Calculations on Au6MnHf (#12) with WC yield a net magnetization of 0.5 μB/atom.
With r2SCAN, we obtain for AcLi2NaP2 (#164) a formation energy per atom of -1.1 eV atom⁻¹.